DFT results

[HSE06] CdMgSSe [Pm]: theoretical smallest direct gap = 2.523 eV
[r2SCAN] Co2PtCu2 [Immm]: density of electronic states g(E) within roughly 0.2 eV on either side of the Fermi level = 0.768 states/eV per atom, spin polarisation in the vicinity of the Fermi level = -58.97 %, largest on-site spin moment = 1.992 μB
[r2SCAN+D3(BJ)] ZrS2I2 [C2/m], neutral zirconium-on-sulfur antisite (Zr_S) (site 1 of 2), 30-atom simulation cell, with respect to the elemental phases: E_form = 1.1 eV
[r2SCAN] Ga2NiFe4 [R-3m], neutral gallium-site vacancy (V_Ga), 28-site supercell: mean outward relaxation of the nearest neighbours around the defect = -0.043 Å, maximum host-atom displacement = 0.180 Å
[HISS] TlCO2H, slab model of the (001) surface, approximately 9 Å thick, with S on the outermost O sites: theoretical bandgap energy = 3.5 eV
[PBEsol] PdCoGe4 [R-3m], gallium incorporated on the cobalt sublattice (Ga_Co), substituted fraction x = 1/4: density of electronic states g(E) within roughly 0.4 eV on either side of the Fermi level = 0.434 states/eV per atom
[HSE06] Ga4NiCo2Ir (10-10) surface [R-3m], 4.7-Å-thick slab: theoretical bandgap energy = 0.0 eV
[r2SCAN] PdKCsH6 [F-43m]: average electron effective mass = 0.80 m_0
[LDA] ThSi2-type YSi2 [I41/amd]: density of electronic states g(E) within roughly 0.4 eV on either side of the Fermi level = 0.442 states/eV per atom
[r2SCAN+rVV10] Al7Ni4Co3 [Pm], neutral aluminum-site vacancy (V_Al) (site 1 of 7), 28-site supercell: density of electronic states g(E) within roughly 0.4 eV on either side of the Fermi level = 0.502 states/eV per atom
[SCAN+rVV10] VRbOI4 [C2/m]: density of electronic states g(E) within roughly 0.4 eV on either side of the Fermi level = 0.349 states/eV per atom, spin polarisation in the vicinity of the Fermi level = -0.52 %, largest on-site spin moment = 1.324 μB
[PBEsol] ordered In0.6Al0.4P [C2/m], silicon incorporated on the aluminum sublattice (Si_Al), substituted fraction x = 1/6 (remark: doubtful): ΔE_sub = 0.5 eV
[HSE06] Mo2HfN3 (10-10) surface [P6322], 13.0-Å-thick slab: theoretical bandgap energy = 0.0 eV
[vdW-DF3-opt1] CaCu2Ge [P63/mmc], neutral Cu interstitial, 32-atom cell: density of electronic states g(E) within roughly 0.4 eV on either side of the Fermi level = 0.333 states/eV per atom
[PBEsol] BaAg2 [P6/mmm], (11-20) surface, 14.4 Å film: density of electronic states g(E) within roughly 0.2 eV on either side of the Fermi level = 0.355 states/eV per atom
[r2SCAN] Hf2Te3 [R-3], bromine incorporated on the tellurium sublattice (Br_Te), substituted fraction x = 1/18: ΔE_sub = 0.2 eV